DFT results

1. CsVF4 (space group P-62m): PET-OMat-S (machine-learned potential) compression modulus 27 GPa
2. AlGa2As3 (space group Imm2, #44): PBE lattice constant a 4.059 Å, length of lattice vector b 12.18 Å, c-axis lattice parameter 5.738 Å
3. C14 Be2V (space group P63/mmc), (10-10) surface, 7.5 Å film: PBEsol average nearest-neighbor distance 2.194 Å, geometric slab thickness excluding atomic radii 6.203 Å, shortest interatomic distance 2.088 Å
4. Li2Si (space group R-3m, #166), cadmium incorporated on the lithium sublattice (11-fold site), 1 in 16: PET-MAD-S 1.6 (machine-learned potential) energy of substitution 0.42 eV